Simulation summary

cubic Rh₇Ag in Fm-3m
functional: GFN1-xTB (tight binding)
frequency of the lowest Γ-point optical mode (negative values denote imaginary frequencies): 108.0 cm⁻¹

trigonal In₃Ga₃Sb₂As₄ in P3m1
functional: PET-MAD-S 1.6 (machine-learned potential)
frequency of the lowest Γ-point optical mode (negative values denote imaginary frequencies): 25.52 cm⁻¹

rhombohedral VCoSi in R-3m
functional: SevenNet-l3i5 (machine-learned potential)
frequency of the lowest Γ-point optical mode (negative values denote imaginary frequencies): 116.0 cm⁻¹

monoclinic Ag₅SbSe₄ in C2/m
functional: PET-MAD-S 1.6 (machine-learned potential)
frequency of the lowest Γ-point optical mode (negative values denote imaginary frequencies): -40.57 cm⁻¹

tetragonal CuGaCl₄ in I-4
functional: r2SCAN
frequency of the lowest Γ-point optical mode (negative values denote imaginary frequencies): 54.48 cm⁻¹

orthorhombic Pt₅NiGe₃ in Amm2
functional: SevenNet-l3i5 (machine-learned potential)
frequency of the lowest Γ-point optical mode (negative values denote imaginary frequencies): 43.38 cm⁻¹

rhombohedral Sr₂PtZn in R3m
functional: PET-MAD-S 1.6 (machine-learned potential)
frequency of the lowest Γ-point optical mode (negative values denote imaginary frequencies): 80.97 cm⁻¹

UPO in P4/nmm
functional: SevenNet-l3i5 (machine-learned potential)
frequency of the lowest Γ-point optical mode (negative values denote imaginary frequencies): -283.1 cm⁻¹

TaW2Mo13 in P4/mmm
functional: PBEsol
frequency of the lowest Γ-point optical mode (negative values denote imaginary frequencies): 124.0 cm⁻¹

BaSrCuO2F2 in Cmcm
functional: PBEsol
frequency of the lowest Γ-point optical mode (negative values denote imaginary frequencies): 96.39 cm⁻¹

KNaTa2O6 in Amm2, +4.5% biaxial strain in the (001) plane, other dimensions held
functional: PBEsol
frequency of the lowest Γ-point optical mode (negative values denote imaginary frequencies): -246.8 cm⁻¹
orientationally averaged electronic relative permittivity εr,∞: 5.271
n_avg (long-wavelength limit, mean over directions): 2.296

hexagonal Hf₆CoSe₂ in P-62m
functional: rVV10
frequency of the lowest Γ-point optical mode (negative values denote imaginary frequencies): 77.47 cm⁻¹

GeSeTe, free-standing 2D crystal
functional: PBEsol
frequency of the lowest Γ-point optical mode (negative values denote imaginary frequencies): 74.89 cm⁻¹

cubic Mg₄Co₈Al₃Si in Pm-3m
functional: SevenNet-l3i5 (machine-learned potential)
frequency of the lowest Γ-point optical mode (negative values denote imaginary frequencies): 144.1 cm⁻¹

orthorhombic LaY₂RhPd₂Si₃ in Amm2
functional: MACE-MPA-0 (machine-learned potential)
frequency of the lowest Γ-point optical mode (negative values denote imaginary frequencies): 77.07 cm⁻¹

CuPt-ordered GaP₀.₅As₀.₅, pressure: 2 GPa
functional: CHGNet 0.3.0 (machine-learned potential)
frequency of the lowest Γ-point optical mode (negative values denote imaginary frequencies): 52.54 cm⁻¹